Compound & Symmetry & Case & Functional & Calculated band gap [eV] \\
\hline
KNaTl2Cl8 & I-4 & -2% uniaxial strain along [100] & PBEsol+D3(BJ) & 2.00 \\